r²SCAN+rVV10 gives hexagonal Lu3PtAl3Ge2 (P-62m) a width of the hyperbolic range of photon energy of 0.00 eV, a chroma C* of 2, a lightness L* of 76, a redness a* of 0.00, a yellowness b* of -2 and a least plasma energy over polarisations of 3.00 eV. r2SCAN meta-GGA predicts that hexagonal Hf2CSb (P6_3/mmc) has a formation energy of -0.84 eV/atom. G0W0 with the Bethe-Salpeter equation (from r²SCAN) predicts that orthorhombic Ti2Sn3O10 (Cmm2) has a calculated optical gap by G0W0 and the Bethe-Salpeter equation of 3.37 eV, an energy of the lowest direct exciton by G0W0 and the Bethe-Salpeter equation of 3.37 eV and a calculated binding energy of the exciton that the optical gap counts of 0.51 eV. r2SCAN meta-GGA gives CaGeN (C2/m) a bulk modulus of 72 GPa. r2SCAN meta-GGA predicts that tetragonal Sr2BeSi2O7 (P-42_1m) has a shear modulus of 63 GPa and a Young's modulus of 160 GPa. r²SCAN, for the best-conducting or the mean polarisation predicts that Ti5InAl4 (P4/mmm) (remark: above a zero of ε1 at 1.57 eV that is too damped to count) has an energy of the lowest plasmon for the best-conducting or the mean polarisation of 16.22 eV. r2SCAN meta-GGA predicts that 2H-NbTe2 (P63/mmc) has a width of the hyperbolic range of photon energy of 0.00 eV, a chroma C* of 5, a lightness L* of 69, a redness a* of -5, a yellowness b* of 0.0 and a least plasma energy over polarisations of 1.63 eV. r²SCANh gives orthorhombic GaCl2 (Pnna) an electronic permittivity of 3.15, a lowest optical vibration at Γ of 11 cm⁻¹ and a highest vibration at Γ, with the longitudinal shift of 399 cm⁻¹. r²SCAN+U gives orthorhombic Cu2NiTeO6 (Ibca) a density of 6.24 g/cm³ and an energy above competing phases of 12 meV/atom. r2SCAN meta-GGA predicts that Ra2Ta5O9 (P4/mmm) has a density of 11.49 g/cm³, an energy above competing phases of 23 meV/atom, a cohesive energy of 7.04 eV/atom and a states at Fermi level of 0.13 per eV per atom. r²SCAN+rVV10 gives monoclinic Mg6Se5S (C2/m) a density of 4.00 g/cm³, an energy above competing phases of 6 meV/atom and a cohesive energy of 3.79 eV/atom. DFT (PBEsol) predicts that TiCu (P4/nmm) has a bulk modulus of 133 GPa. MPB, on r²SCAN+rVV10 with the gap of HSE06 predicts that rhombohedral Mg3Ga2Se6 (R3) has a shortest wavelength at which a waveguide's dispersion is anomalous of 812 nm. strained cells' stresses (r²SCAN+rVV10) gives ZB InP a longitudinal modulus, as AMSET was given it of 116 GPa. Boltzmann equation in r²SCAN+rVV10, with Ag's mass set to 300 gives tetragonal Ag2CuTaTe4 (P-42m) (temperature: 300, mass of: Ag, mass: 300.0) a share of the heat-carrying phonons' scattering that is by four-phonon collisions at 300 K by the Boltzmann equation in r2SCAN, with one element's mass changed of 19.6 %, a free path beyond which half of the heat is carried at 300 K by the Boltzmann equation in r2SCAN, with one element's mass changed of 166.1 nm, a lattice thermal conductivity along a at 300 K by the Boltzmann equation in r2SCAN, with one element's mass changed of 2.23 W/(m K), a lattice thermal conductivity along b at 300 K by the Boltzmann equation in r2SCAN, with one element's mass changed of 2.23 W/(m K) and a lattice thermal conductivity along c at 300 K by the Boltzmann equation in r2SCAN, with one element's mass changed of 2.47 W/(m K). r2SCAN meta-GGA gives cubic MgPt2(110) (Fd-3m) a surface energy of 1.28 J/m2.